At the r2SCAN+rVV10 level, amorphous Ge<sub>0.3</sub>As<sub>0.32</sub>Te<sub>0.38</sub> (remark: a learned potential made the glass) shows a c<sub>v</sub> (harmonic, 100 K) of 0.194 J/(g K), a c<sub>v</sub> (harmonic, 150 K) of 0.227 J/(g K), a c<sub>v</sub> (harmonic, 200 K) of 0.242 J/(g K), a c<sub>v</sub> (harmonic, 250 K) of 0.249 J/(g K), a c<sub>v</sub> (harmonic, 300 K) of 0.254 J/(g K) and a c<sub>v</sub> (harmonic, 400 K) of 0.258 J/(g K).

According to r2SCAN+rVV10, amorphous Zr36Ti27Hf22Y15 oxide (remark: a learned potential made the glass) has a density d of 5.89 g/cc.

According to r2SCAN+rVV10, amorphous Ta<sub>0.51</sub>Si<sub>0.19</sub>Al<sub>0.15</sub>Ti<sub>0.15</sub>O<sub>2.18</sub> (remark: a learned potential made the glass; this method failed its lab check; its conductivities tend to be low) has an AF thermal conductivity at 300 K of 0.704 W/(m K) and a coefficient of thermal diffusivity at 300 K of 0.328 mm²/s.

At the r2SCAN+rVV10 level, amorphous Al<sub>0.47</sub>Si<sub>0.35</sub>Ba<sub>0.18</sub>O<sub>1.585</sub> (remark: a learned potential made the glass) shows a density d of 3.24 g/cc.